Computed values

formula; symmetry; system; functional; remark; density of states within about 0.2 eV of the Fermi level [states/eV per atom]
Mg₃Cd; Pm3̄m, No. 221; (1 1 1)-oriented surface, slab thickness = 7.5 Å; DFT-PBE; doubtful; 0.534